DFT results

r²SCAN+rVV10 predicts that anatase TiO$_{2}$ co-doped with 1 Al on Ti and 1 Cl on O sites per 16 formula units (most stable of the configurations tested, unstressed, P1 space group, axes in the ideal anatase setting with a ≤ b) (remark: not checked against measurements) has a lattice constant a of 3.757 Å, a lattice constant b of 3.826 Å, a lattice constant c of 9.517 Å, a volume per formula unit of 34.20 Å³ and a largest deviation of a cell angle from 90° of 0.2 degrees. rev-vdW-DF2 gives a C$_{6}$H$_{6}$ adsorbate layer on the Al-terminated (110) surface of γ-TiAl (cell cross-section 1.83 nm^2) a work function (0.5 per nm²) of 4.07 eV, a mean Bader charge per adsorbate (0.5 per nm²) of -0.04 e, a work function (1.1 per nm²) of 3.96 eV, a mean Bader charge per adsorbate (1.1 per nm²) of -0.05 e, a work function (1.6 per nm²) of 3.90 eV and a mean Bader charge per adsorbate (1.6 per nm²) of -0.05 e. ωB97M-V/SMD//B3LYP-D4 predicts that the oxidation in water of the germanium–hydrogen bond of GeH(GeH$_{3}$)$_{2}$-H, a cluster representing germanium, by H$_{2}$O$_{2}$ (single-step oxidation in 1 M etchant, 3 extra water molecules treated explicitly) (remark: this method missed its lab check; B3LYP-D4 and ωB97M-V disagree, so the saddle may be misplaced; probably too high, as this functional overestimates saddles with a long O-O bond; ωB97M-V's barriers for Ge and SiGe are far above those from measured etch rates) has a Gibbs energy barrier at 25 °C (largest rise from the reactants or any minimum reached first) of 159.6 kJ/mol, a log10 of the Eyring rate per bond in s⁻¹ (25 °C, 1 mol/L of etchant) of -15.2 and a log10 of the second-order Eyring rate constant per bond in L mol⁻¹ s⁻¹ (25 °C, dilute limit) of -15.2. HSE06 hybrid DFT gives the Ge–vacancy complex (Ge$_\text{Si}$–V$_\text{N}$) in beta-silicon nitride (space group P6$_{3}$/m) (charge -2, spin 1/2, on the N site with 3 Si at a mean 1.74 Å, about Cs symmetry, nucleus: N with 2 Si at 1.69 to 1.72 Å and 1 Ge at 2.01 Å, 2.01 Å from the atom with the most spin) an isotropic ¹⁴N hyperfine coupling a of -4.12 MHz, an axial ¹⁴N hyperfine coupling b (A∥ = a + 2b) of -0.27 MHz, a quadrupole coupling eQVzz/h of ¹⁴N of -2.97 MHz, a field-gradient asymmetry η of 0.67, a net spin on the atom (in its Voronoi cell) of -0.006 electrons and a net s spin on the atom (in its PAW sphere) of -0.001 electrons. r2SCAN meta-GGA predicts that Be_In substitutional defect at a 30° Shockley partial with P core in indium phosphide (InP) (space group F$\bar{4}$3m) (Burgers vector 1/6⟨112⟩, line along ⟨110⟩, glide plane (111), core structure: glide set, with its core atoms paired along the line, one defect per 16.7 Å of line) (remark: this method missed its lab check in Si; includes the potential of a charged line, which depends on the cell) has a binding energy to the dislocation (positive if they attract, charge -1) of 0.28 eV. r²SCAN+rVV10 gives rutile TiO2 with 4 Ga for Ti and 2 O vacancies in 8 formula units (lowest arrangement found, stress-free, space group P1, the ideal rutile cell's axes a ≤ b) (remark: not checked against measurements; the rutile cell is probably only metastable) a lattice constant a of 4.510 Å, a lattice constant b of 4.589 Å, a lattice constant c of 3.008 Å, a volume per formula unit of 31.12 Å³ and a largest deviation of a cell angle from 90° of 0.7 degrees. rev-vdW-DF2//r²SCAN+rVV10 predicts that RuO$_{4}$ on amorphous HfO$_{2}$ with 6.7 OH/nm² (coverage 0.84 × 10¹⁴ cm⁻², molecular state) (remark: not checked against measurements; the gap nearly closes, so it's sensitive to the cell and method; one small patch, and a learned potential made the glass) has an adsorption energy (negative if bound) of -0.65 eV. transition-state theory on r²SCAN+rVV10 predicts that the reaction O-H* + Ru(EtCp)(NC4H4) → O-Ru(EtCp)* + pyrrole (Ru(EtCp)(NC4H4) = (ethylcyclopentadienyl)(pyrrolyl)ruthenium) on amorphous Ta2O5 with 4.7 OH per nm² (1.27 nm² cell, gas at 10 Pa) (remark: not checked against measurements; one patch of a glass that a learned potential made; the slab has a lower form) has a Arrhenius activation energy of desorption of the gaseous product (250 °C) of 0.92 eV, a log10 of the prefactor of desorption of the gaseous product in s⁻¹ (250 °C) of 17.3 and a log10 of the rate constant of desorption of the gaseous product in s⁻¹ (250 °C) of 8.4. HSE06-D3(BJ)//r²SCAN+rVV10 gives the reaction O-H* + MoCl5 → O-MoCl4* + HCl at a full inhibitor layer of ethanol (bound by EtOH + OH* → C2H5O* + H2O; 3.4 per nm²) on a-SiO$_{2}$ slab with 4.1 surface OH per nm² (simulation cell cross-section 1.45 nm²) (remark: not checked against measurements; one patch of a glass that a learned potential made; the slab has a lower form) a transition-state energy (relative to the separated reactants) of 1.21 eV, an activation barrier (from the adsorbed state) of 2.03 eV and a shift of the transition-state energy by the inhibitor (inhibited less uninhibited surface, each at its best site) of 1.72 eV. PBEsol on r²SCAN geometries gives 1/3[2$\bar{1}$$\bar{1}$0](0001) slip in rhenium (Re) (space group P6$_{3}$/mmc) (remark: not checked against measurements) a unstable stacking fault energy (relaxed only along the normal) of 1621 mJ/m². PBE0-D3(BJ) predicts that the gas-phase reaction SiCl3I → SiCl2I + Cl has a bond dissociation enthalpy at 298 K of 430.1 kJ/mol and a reaction entropy at 298 K and 1 bar of 151 J/(mol K). vdW-DF2 predicts that SiMe3(NEt2) adsorbed on bare β-Mo2N(001) (coverage 0.69 per nm², intact) (remark: the same calculation in r2SCAN+rVV10 missed its lab check; the surface is metastable, as it has a lower form) has an adsorption energy (negative if bound) of -0.67 eV.